Cr4Mg in I4/m by DFT-PBEsol (remark: without LO-TO splitting) -> highest zone-center phonon frequency 388 cm⁻¹